First-principles data

formula  space group  system  experiment  functional  remark  result
In4CdAs4S  R3m  sodium interstitial (Na_i)  -  the study of a defect (r²SCAN+rVV10, against HSE06's band edges)  -  defect formation energy at mid-gap under the most favorable growth conditions 0.35 eV; midgap interstitial formation energy E_form relative to the elemental phase -0.90 eV
(010) Pt2Pd3La surface  Cmmm  -  -  LDA  -  E_surf 1.8 J/m^2
LiHgAsO4  I-4  -  -  r2SCAN  -  closest approach in energy of the top valence band to the next lower band around the VBM 0.30 eV; smallest principal effective mass of holes 7.77 m0; effective hole mass m_h* along the direction of largest mass 9.43 m0; energy separation between the VBM and the opposite-spin valence band edge 0.00 eV; splitting between the top two valence bands at the VBM 0.42 eV
MgSbF5  C2/c  -  -  DD-r²SCANH with spin-orbit coupling  -  DD-r²SCANH E_g(min. direct) − E_g(fundamental) 0.03 eV
Ir3Ta2B5  Cmcm  -  -  r2SCAN  -  magnetic moment per atom 0.0 μB per atom
CsSbS2  P21/c  -  -  the study of doping limits (r²SCAN+rVV10, against HSE06's band edges)  -  n-type Fermi-level limit below E_C 0.66 eV
normal spinel TiMg2O4  -  -  -  r2SCAN  -  rigidity modulus 89 GPa; E 226 GPa
BaAl2O(BO3)2  R32  -  -  r²SCAN+rVV10  -  density 3.04 g/cm^3; formation energy with respect to competing phases 45 meV per atom; cohesive energy (E_coh) 6.60 eV per atom
CsCl-type LiAg  Pm-3m  -  -  r2SCAN  -  rigidity modulus 13 GPa; E 36 GPa
Zn2CaAs2  P-3m1  -  density = 5.06 g/cm³ (CaAl2Si2 type, X-ray density, X-ray diffraction)  r2SCAN  -  density 5.12 g/cm^3; formation energy with respect to competing phases -95 meV per atom; cohesive energy (E_coh) 2.96 eV per atom
VBaKS4  Pnma  -  -  r²SCAN+rVV10  -  density 3.19 g/cm^3; formation energy with respect to competing phases -27 meV per atom; cohesive energy (E_coh) 4.54 eV per atom
Lu3Co2Cd  P4/mmm  -  -  r2SCAN  -  density 10.52 g/cm^3; formation energy with respect to competing phases 2 meV per atom; cohesive energy (E_coh) 4.19 eV per atom; N(E_F) 0.48 per eV per atom
CdIn2Ga2P4Se  R3m  -  -  G₀W₀@r²SCAN (with r²SCAN's spin-orbit coupling added)  -  theoretical lowest direct energy gap at the G0W0 level including spin–orbit interaction 1.42 eV; theoretical offset of the smallest direct gap above the band gap in G0W0 with SOC 0.00 eV
(110) GaHo3O6 surface  Cmc21  slab: large  -  the study of adsorption in HSE06 (starting from r²SCAN's structures)  at this coverage  DFT-HSE06 adsorption energy of atomic hydrogen 1.123 eV
Zr2BN  Cmcm  silver interstitial (Ag_i)  -  r2SCAN  with one B atom pushed out of its site, with the framework broken  E_bind (single Ag interstitial) -4.92 eV
(113) Ga5AuCa2 surface  Amm2  -  -  r2SCAN  on the AuGa side of (113), next to Ca  r2SCAN H2(g) dissociative chemisorption barrier 0.244 eV; dissociation barrier of adsorbed H2 (r2SCAN) 0.35 eV; transition-state (TS) energy for H2 splitting at the r2SCAN level 0.24 eV
In2Ti5O2  Imma  -  -  r2SCAN  the magnetic order is undecided  magnetic moment per atom 0.0 μB per atom
In4ZnP4S  R3m  -  -  HSE06  -  theoretical bandgap 1.4 eV
WZrO4  I41/amd  -  -  r²SCAN+rVV10  -  theoretical bandgap 1.5 eV
SnAlAgS4  P4122  -  -  HSE06  -  theoretical lowest direct bandgap 1.84 eV; theoretical band gap with SOC 1.81 eV
YbNiAl2  Cmcm  -  -  r2SCAN  -  enthalpy of formation -0.6 eV per atom
GdCl3  C2/m  -  -  r²SCAN+rVV10  -  rigidity modulus 6 GPa; E 14 GPa
PdCuSe2  Pmna  -  -  r²SCAN+rVV10  -  density 6.48 g/cm^3; formation energy with respect to competing phases 51 meV per atom; cohesive energy (E_coh) 3.73 eV per atom; N(E_F) 0.29 per eV per atom
(131) Ca5SrO6 surface  C2/m  -  -  the study of adsorption in HSE06+D4 (starting from r²SCAN's structures)  -  E_ads(F) from HSE06+D4 1.057 eV